Crystal  Symmetry  Case  Method  Result
Be2C3  Pnnm  +3.6% strain applied along the [010] axis  PET-OMAD-S (machine-learned potential)  energy difference ΔE with respect to the unstrained lattice 7.221 meV/atom; uniaxial stress (tension positive) 7.941 GPa
ordered CaS0.5Se0.5  R-3m  (0001) plane strained biaxially by -1.5%  PET-OMAD-S (machine-learned potential)  energy difference ΔE with respect to the unstrained lattice 3.428 meV/atom; average of the two in-plane principal stresses (tension taken as positive) -1.568 GPa
Al2BP3  P3m1  +1% strain applied along the [0001] axis  PET-OMat-S (machine-learned potential)  energy difference ΔE with respect to the unstrained lattice 1.033 meV/atom; uniaxial stress (tension positive) 1.913 GPa
BaAg2SiS2Te2  C2  (001) plane strained biaxially by +0.8%  r2SCAN  energy difference ΔE with respect to the unstrained lattice 0.451 meV/atom; average of the two in-plane principal stresses (tension taken as positive) 0.326 GPa
ordered Ga0.6Al0.4As0.2Sb0.8  Imm2  -0.75% strain applied along the [010] axis  r2SCAN-L  energy difference ΔE with respect to the unstrained lattice 0.099 meV/atom; uniaxial stress (tension positive) -0.661 GPa
ordered GaP0.5As0.25Sb0.25  P3m1  -2% strain applied along the [1-100] axis  PET-OMat-S (machine-learned potential)  energy difference ΔE with respect to the unstrained lattice 2.685 meV/atom; uniaxial stress (tension positive) -1.798 GPa
ordered Mg0.6Zn0.4S0.6Se0.4  R3m  -0.75% strain applied along the [1-100] axis  SevenNet-0 (machine-learned potential)  energy difference ΔE with respect to the unstrained lattice 0.253 meV/atom; uniaxial stress (tension positive) -0.460 GPa
ordered NbNiSi0.25Ge0.75  I4mm  +0.75% strain applied along the [110] axis  SevenNet-0 (machine-learned potential)  energy difference ΔE with respect to the unstrained lattice 0.146 meV/atom; uniaxial stress (tension positive) 0.439 GPa
Si7C  Pmm2  -0.8% strain applied along the [100] axis  PBEsol  energy difference ΔE with respect to the unstrained lattice 0.598 meV/atom; uniaxial stress (tension positive) -1.372 GPa
Pb3SnS4  Amm2  (001) plane strained biaxially by +0.8%  r2SCAN+rVV10  energy difference ΔE with respect to the unstrained lattice 1.336 meV/atom; average of the two in-plane principal stresses (tension taken as positive) 1.041 GPa
wurtzite zinc(II) sulfide  P6_3mc  [0001]–[11-20] shear strain: +6.75%  r2SCAN  energy difference ΔE with respect to the unstrained lattice 8.270 meV/atom; shearing stress (τ) 1.994 GPa
chalcopyrite CdGeP2  I-42d  -3% biaxial strain in the (110) plane, other dimensions held  MACE-MPA-0 (machine-learned potential)  energy difference ΔE with respect to the unstrained lattice 21.27 meV/atom; average of the two in-plane principal stresses (tension taken as positive) -5.266 GPa